According to RPBE ΔSCF on r2SCAN+rVV10 geometries, a surface Mo atom (bonded to 10 Mo, and to Mg of the adsorbate; 0.1 Å below the adsorbate-free surface's top heavy atom; one of 2 alike) beside intact adsorbed MgCp2 on pristine Mo(110) (coverage 0.89 per nm²) (remark: its lab check passed, but had no case like this; partly dissociated, with a bond stretched by over 18%) has a Mo 3d5/2 BE (vs. EF, one-point calibration to experiment) of 227.46 eV and an EB(Mo 3d5/2) − EB(substrate Mo 3d5/2) of -0.43 eV.